| crystal | system | functional | remark | result |
|---|---|---|---|---|
| Si₀.₅Ge₀.₅(100)-2×1 capped with one F per dimer atom | etch step (*Si)2(*SiF)GeF + HF(g) → (*Si)(*SiF)GeF2 + *SiH (HF breaking the Ge-Si back bond), at a site where one Ge atom starts bonded to F at 1.74, Si at 2.40, Si at 2.41, Si at 2.46 Å, 1.22 nm² cell | HSE06-D3(BJ)//r²SCAN+rVV10 | not checked against measurements; one random arrangement of the alloy | adsorption energy of the unreacted molecule (negative = exothermic) -0.46 eV; ΔE_rxn (separated reactants → product) 0.23 eV |
| clean Si(001)-2×1, with one C atom in the nearest like top site that isn't bonded to the site | reaction SiH2Cl2(g) → SiHCl2* + H* (dissociative adsorption) at the two atoms of one dimer (bare Si and bare Si), 2.36 nm² cell | RPBE//r²SCAN+rVV10 | not checked against measurements | precursor-state adsorption energy before reaction (negative = bound) 0.16 eV; reaction energy ΔE, separated reactants → product -1.64 eV |